We ran HISS on an O vacancy with added 2 F near the interface of SiO2 on Si0.75Ge0.25(001) strained to Si (5.6 Å into the amorphous SiO2 from interface 1) (remark: one site in one model; its depth differs with its charge; not checked against measurements) and found that its defect passivation energy with a reservoir of F2 molecules and a mid-gap Fermi level in Si0.75Ge0.25 (negative for an exothermic reaction) is -10.31 eV and its passivation reaction energy (negative if exothermic) from 2 HF, releasing H2 (Fermi level at mid-gap of Si0.75Ge0.25) is -4.23 eV.

We ran hybrid DFT (HSE06) on a normal As–As bond plus 2 extra F atoms near the interface of Al2O3 with As-terminated In0.5Ga0.5As(001) (1.2 Å inside the In0.5Ga0.5As from interface 1, where its top As-terminated (001) surface meets Al2O3) (remark: one site in one model; the passivant doesn't stay bonded at the defect; the defect moves or rebonds away from this site; includes a wider rearrangement of the stack; not checked against measurements) and found that its defect passivation energy with a reservoir of F2 molecules and a mid-gap Fermi level in In0.5Ga0.5As (negative for an exothermic reaction) is -8.00 eV and its passivation reaction energy (negative if exothermic) from 2 HF, releasing H2 (Fermi level at mid-gap of In0.5Ga0.5As) is -2.19 eV.

We ran HSE06+D3(BJ) on a Se vacancy with added 2 F near the interface of amorphous Al2O3 on monolayer WSe2 (1.6 Å into the monolayer WSe2 from interface 1) (remark: one site in one model; includes a wider rearrangement of the stack; not checked against measurements) and found that its passivation reaction energy (negative = exothermic) with F2 molecules as the reservoir, EF at mid-gap of monolayer WSe2 is -7.67 eV and its passivation reaction energy (negative if exothermic) from 2 HF, releasing H2 (Fermi level at mid-gap of monolayer WSe2) is -1.86 eV.

We ran hybrid DFT (HSE06) on a Si dangling bond (backed by two C and one N) with an added F near the nitrided SiO2/4H-SiC(11-20) interface (site 0.7 Å into 4H-SiC from slab interface 1) (remark: one site in one model; the site was built around H, so may be tight; a lower structure may be missing; not checked against measurements) and found that its reaction energy of defect passivation against molecular F2, with the Fermi level half the band gap above the 4H-SiC valence band edge (positive if endothermic, negative if exothermic) is -5.80 eV and its reaction energy of passivation by HF with 1/2 H2 released (negative if exothermic), EF at mid-gap of 4H-SiC is -2.89 eV.

When V_O with 2 added F near the m-HfO2(001)/a-SiO2 interface (m-HfO2 side of interface 2, defect-interface separation 0.8 Å) is calculated with HISS (remark: one site in one model; a lower state of another sort isn't counted; not checked against measurements), the passivation reaction energy (negative if exothermic) exchanging atoms with F2 molecules (Fermi level at mid-gap of monoclinic HfO2) is -9.27 eV and the passivation reaction energy (negative if exothermic) from 2 HF, releasing H2 (Fermi level at mid-gap of monoclinic HfO2) is -3.19 eV.

We ran DFT (r2SCAN) on the Si_2Ge≡Ge• dangling bond with added F, near the SiO2/relaxed Si0.5Ge0.5(001) interface (d_int = 1.4 Å (in Si0.5Ge0.5, from interface #1)) (remark: one site in one model; the site was built around H, so may be tight; a lower structure may be missing; not checked against measurements) and found that its defect passivation energy with a reservoir of F2 molecules and a mid-gap Fermi level in Si0.5Ge0.5 (negative for an exothermic reaction) is -3.86 eV and its passivation energy E_pass (HF in, 1/2 H2 out, negative = exothermic) at midgap Fermi level of Si0.5Ge0.5 is -1.04 eV.

We ran HISS on an O vacancy with added 2 F near the interface of SiO2 on relaxed Si0.25Ge0.75(001) (within non-crystalline SiO2, 0.0 Å from interface no. 1) (remark: one site in one model; not checked against measurements) and found that its defect passivation energy with a reservoir of F2 molecules and a mid-gap Fermi level in Si0.25Ge0.75 (negative for an exothermic reaction) is -8.63 eV and its passivation reaction energy (negative if exothermic) from 2 HF, releasing H2 (Fermi level at mid-gap of Si0.25Ge0.75) is -2.55 eV.

When the V_O + 2F defect close to the β-Ga2O3(-201)/amorphous Al2O3 interface (site 1.1 Å deep in the β-Ga2O3 layer from interface 1) is calculated with HISS (remark: one site in one model; includes a wider rearrangement of the stack; not checked against measurements), the passivation reaction energy (negative if exothermic) exchanging atoms with F2 molecules (Fermi level at mid-gap of β-Ga2O3) is -5.71 eV and the passivation reaction energy (negative if exothermic) from 2 HF, releasing H2 (Fermi level at mid-gap of β-Ga2O3) is 0.38 eV.

We ran DFT (r2SCAN) on an O vacancy with added 2 F near the interface of amorphous SiO2 on β-Ga2O3(-201) (1.0 Å into the β-Ga2O3 from interface 1) (remark: one site in one model; not checked against measurements) and found that its passivation reaction energy (negative if exothermic) exchanging atoms with F2 molecules (Fermi level at mid-gap of β-Ga2O3) is -7.06 eV and its passivation reaction energy (negative if exothermic) from 2 HF, releasing H2 (Fermi level at mid-gap of β-Ga2O3) is -1.42 eV.

We ran hybrid DFT (HSE06) on an O vacancy with added 2 F near the interface of Si4O5N2 on Si(001) (0.6 Å into the Si from interface 2) (remark: one site in one model; a nearby site is lower; a lower state of another sort isn't counted; not checked against measurements) and found that its energy change on passivation, with atoms exchanged with F2 molecules and the Fermi level at the centre of the silicon band gap (negative if energy is released) is -7.32 eV and its passivation reaction energy (negative if exothermic) from 2 HF, releasing H2 (Fermi level at mid-gap of Si) is -1.51 eV.

We ran hybrid DFT (HSE06) on a V_O–2F complex near the Al2O3/GaN(0001) interface (Al2O3/GaN interface #2 (N-polar, (000-1)), 1.1 Å on the amorphous Al2O3 side) (remark: one site in one model; the defect moves or rebonds away from this site; not checked against measurements) and found that its defect passivation energy with a reservoir of F2 molecules and a mid-gap Fermi level in GaN (negative for an exothermic reaction) is -8.69 eV and its passivation reaction energy (negative if exothermic) from 2 HF, releasing H2 (Fermi level at mid-gap of GaN) is -2.88 eV.

We ran DFT (r2SCAN) on a •N≡Ga3 dangling bond with an added F, near the interface of SiO2 on polar-face GaN (1.1 Å deep in GaN, interface 2, N-face (000-1) GaN/SiO2) (remark: one site in one model; the site was built around H, so may be tight; a lower structure may be missing; not checked against measurements) and found that its defect passivation energy with a reservoir of F2 molecules and a mid-gap Fermi level in GaN (negative for an exothermic reaction) is -1.21 eV and its passivation energy E_pass (HF in, 1/2 H2 out, negative = exothermic) at midgap Fermi level of GaN is 1.60 eV.

When the arsenic vacancy with added fluorine near the interface of pseudomorphic In0.5Ga0.5As on InP(001) (d_int = 0.8 Å (in In0.5Ga0.5As, from interface #1)) is calculated with DFT (r2SCAN) (remark: one site in one model; its depth differs with its charge; not checked against measurements), the defect passivation energy with a reservoir of F2 molecules and a mid-gap Fermi level in In0.5Ga0.5As (negative for an exothermic reaction) is -4.19 eV and the passivation energy E_pass (HF in, 1/2 H2 out, negative = exothermic) at midgap Fermi level of In0.5Ga0.5As is -1.37 eV.

When an As dangling bond (backed by two Ga and one As) with added F near the interface of Al2O3 on As-terminated GaAs(001) (in GaAs, 1.2 Å from the lower As-terminated GaAs(001)/Al2O3 interface (no. 2)) is calculated with DFT (r2SCAN) (remark: one site in one model; the site was built around H, so may be tight; a lower structure may be missing; the passivant doesn't stay bonded at the defect; the defect moves or rebonds away from this site; its depth differs with its charge; not checked against measurements), the defect passivation energy with a reservoir of F2 molecules and a mid-gap Fermi level in GaAs (negative for an exothermic reaction) is -3.69 eV and the passivation energy E_pass (HF in, 1/2 H2 out, negative = exothermic) at midgap Fermi level of GaAs is -0.87 eV.

We ran HISS on an N-vacancy–2F complex near the interface of a Si3N4 overlayer on the polar GaN faces (Si3N4/GaN interface #2 (N-polar, (000-1)), 1.4 Å on the amorphous Si3N4 side) (remark: one site in one model; not checked against measurements) and found that its defect passivation energy with a reservoir of F2 molecules and a mid-gap Fermi level in GaN (negative for an exothermic reaction) is -8.31 eV and its passivation reaction energy (negative if exothermic) from 2 HF, releasing H2 (Fermi level at mid-gap of GaN) is -2.23 eV.